Computed values

r²SCAN gives an O atom (bonded to 1 In, 1 Ga and 1 Zn; 3.19 Å from the defect) at interstitial H (charge +1; as a hydroxyl; nearest metals Zn at 2.5 Å, In at 2.6 Å, In at 2.6 Å, In at 2.7 Å and Ga at 2.9 Å) in low-density a-InGaZnO4 model with ρ = 5.53 g·cm⁻³ (remark: such values missed their lab check; a learned potential made the glass) a C_Q(¹⁷O) of 5.48 MHz and a η (EFG) of 0.66.